Calculated properties

crystal; space group; case; method; remark; result
Zr2GeSiO8; Cmmm; -; optB88-vdW; -; hole mass (harmonic mean over directions) 1.771 m_e
BiSb3Si4O14; R-3m; -; GGA-PBE; doubtful; hole mass (harmonic mean over directions) 2.273 m_e
Al2B2N3P; Pmm2; -; AM05; -; hole mass (harmonic mean over directions) 1.191 m_e
CrMoO6; P21/m; -1.5% isotropic strain within the (001) plane; rev-vdW-DF2; -; "hole mass (harmonic mean over directions) 1.779 m_e; energy relative to the unstrained cell 2.344 meV/atom; mean in-plane stress, positive in tension -1.918 GPa"
lead(II) oxide; -; freestanding sheet, uniaxially strained in-plane by -2.4%, normal to a shortest lattice vector; r²SCAN; -; "hole mass (harmonic mean over directions) 1.567 m_e; energy relative to the unstrained cell 1.497 meV/atom; uniaxial stress, positive in tension -0.463 N/m"
Y5InN6; C2/m; -; LDA; -; hole mass (harmonic mean over directions) 0.497 m_e
niningerite (magnesium sulfide); -; -; GGA-PBEsol; -; hole mass (harmonic mean over directions) 0.485 m_e
Mg3GeO4; Cm; -; rev-vdW-DF2; doubtful; hole mass (harmonic mean over directions) 2.299 m_e
BaPbSn2O6; P4/mmm; at 5 GPa; TPSS; doubtful; hole mass (harmonic mean over directions) 1.367 m_e
scandium niobate; P21; in the AlNbO4 lattice; PBEsol+U; -; hole mass (harmonic mean over directions) 1.588 m_e
InGa2AlP4; Pm; -; GGA-PBE; -; hole mass (harmonic mean over directions) 0.220 m_e
AlB3P4; P-43m; uniaxial [111] strain of +4.5%; GFN1-xTB (tight binding); doubtful: the gap is so narrow that the bands may be inverted; hole mass (harmonic mean over directions) 0.146 m_e
Sc3InN4; C2/m; -1.5% isotropic strain within the (001) plane; GLLB-SC; -; hole mass (harmonic mean over directions) 0.736 m_e
β-quartz silica; -; at 5 GPa; TPSS; doubtful; hole mass (harmonic mean over directions) 2.683 m_e
demicheleite-(Br) (bismuth sulfobromide); -; -; r2SCAN+rVV10; -; hole mass (harmonic mean over directions) 1.090 m_e
magnesium metagermanate; R32; +2.4% isotropic strain within the (0001) plane; GGA-PBEsol; doubtful; hole mass (harmonic mean over directions) 2.250 m_e
Mg3CdO4; Pm-3m; -; AM05; doubtful; hole mass (harmonic mean over directions) 0.727 m_e
Ti2N2O; Cc; -; GGA-PBEsol; doubtful; hole mass (harmonic mean over directions) 1.096 m_e
Ga3ScO6; R3; -; GGA-PBE; -; hole mass (harmonic mean over directions) 2.078 m_e
Ba3PbTa2O9; P-3m1; -; LDA; -; hole mass (harmonic mean over directions) 0.555 m_e
beta-copper(I) tetraiodomercurate(II); -; -1.2% isotropic strain within the (100) plane; r²SCAN; -; "hole mass (harmonic mean over directions) 0.521 m_e; energy relative to the unstrained cell 0.795 meV/atom; mean in-plane stress, positive in tension -0.285 GPa"
Hf2ZrTiSe8; I-4; -; PBE+U; -; hole mass (harmonic mean over directions) 0.409 m_e
YScIn2N4; Cm; +1.5% [001]/[010] shear strain; optB88-vdW; doubtful; hole mass (harmonic mean over directions) 0.585 m_e
Ga4TeSe2S; -; sheet; GLLB-SC; -; hole mass (harmonic mean over directions) 0.230 m_e